Simulation summary

HSE06 hybrid DFT predicts that Mg₃Hf₃Ir₃In₂Ga (space group #44) has a Ga–neighbour distance averaged over the 8 closest atoms of 2.740 Å. r2SCAN meta-GGA gives Hf₃Ru₆InGa₂ (space group #71) a Ga–neighbour distance averaged over the 8 closest atoms of 2.706 Å.